DFT results

Compound  Symmetry  System  Functional  Remark  Highest Γ-point phonon frequency [cm-1]
YK2O6I  Fm-3m  (001) in-plane biaxial strain of +3%, no out-of-plane cell relaxation  MACE-MPA-0 (machine-learned potential)  without LO-TO splitting  653
VFe4AlGe2  R-3m  -  PET-OMat-S (machine-learned potential)  without LO-TO splitting  340
KRb2CsH4  P4/mmm  -  PBEsol  without LO-TO splitting  631
Nb3TaCN  Imm2  -  PBEsol  without LO-TO splitting  668
Ag2KSbSe4  I-42m  -  r²SCAN  without LO-TO splitting  248
BiLa3As2  Immm  -  r²SCAN  without LO-TO splitting  154
Zn4ScCa  Pmmm  biaxial ε∥ = -1%, (001) plane  HSE06  without LO-TO splitting  232
Al4Ni5Si  P4/mmm  -  SevenNet-0 (machine-learned potential)  without LO-TO splitting  320
inverse spinel magnesium orthostannate  Imma  -  r²SCAN  without LO-TO splitting  656
ZrSbSe  Immm  -  HSE06  without LO-TO splitting  254
tetragonal yttrium dicarbide  I4/mmm  +2% strain applied along the [110] axis  r²SCAN  without LO-TO splitting  1682
AuRaSeF  P4/nmm  biaxial ε∥ = -1.5%, (110) plane  PET-MAD-S 1.6 (machine-learned potential)  without LO-TO splitting  231
Al5As2Sb3  R3m  constrained to the Ga5As2Sb3 lattice  r²SCAN  without LO-TO splitting  375
Ca3Se2Te  P-3m1  under 1 GPa  PBEsol  without LO-TO splitting  250
Ag4PdY  F-43m  -  MACE-MPA-0 (machine-learned potential)  without LO-TO splitting  243
YCaC4  Cmmm  -  N12  without LO-TO splitting  1829